Computed values

Formula; Symmetry; Functional; Computed electronic band gap [eV]
TaO; R-3m; HISS; 0.0